Calculated properties

compound & symmetry & method & result \\
\hline
ZrPbAg2F8 & Pmmm, No. 47 & r2SCAN & effective mass of electrons along the crystallographic a axis 1.4 m0; electron effective mass along c 1.6 m0; me* along b 2.0 m0 \\
NH5AlBP2O9 & P21/c, No. 14 & r2SCAN & me* at 5° from [10−1] 0.56 m0; me* perpendicular to that axis 0.60 m0 \\